Computed values

We ran RPBE on a complex of a missing silicon atom and a chlorine interstitial defect in CaSi$_2$ (R$\bar{3}$m) (Si vacancy at Wyckoff 6c, nearest Si neighbor at 2.38 Å) (remark: not checked against measurements) and found that its relative formation energy of Cl (most stable site = 0) under extreme Ca-rich conditions, at which a native defect forms at no energy cost is 0.00 eV, its relative formation energy of Cl (most stable site = 0) under extreme Si-rich conditions, at which a native defect forms at no energy cost is 1.15 eV and its relative formation energy of Cl (most stable site = 0) at chemical potentials midway between the two limits is 0.00 eV.
When Cl substituting for Al in an off-center position in Al6Re (Cmcm) (Al on Wyckoff site 8f) is calculated with r2SCAN (remark: not checked against measurements; a lower pair with a displaced host atom isn't counted; only metastable, as the same atoms are lower as a pair), the relative formation energy of Cl (most stable site = 0) under extreme Al-rich conditions, at which a native defect forms at no energy cost is 1.31 eV, the relative formation energy of Cl (most stable site = 0) under extreme Re-rich conditions, at which a native defect forms at no energy cost is 0.20 eV and the relative formation energy of Cl (most stable site = 0) at chemical potentials midway between the two limits is 0.43 eV.
When an added Cl atom in RhSi (Pnma) (having taken the site of one Si, which it pushed off) is calculated with r2SCAN (remark: not checked against measurements; may not be converged with the cell's size; may depend on the cell's size), the relative formation energy of Cl (most stable site = 0) under extreme Rh-rich conditions, at which a native defect forms at no energy cost is 4.33 eV, the relative formation energy of Cl (most stable site = 0) under extreme Si-rich conditions, at which a native defect forms at no energy cost is 2.90 eV and the relative formation energy of Cl (most stable site = 0) at chemical potentials midway between the two limits is 2.78 eV.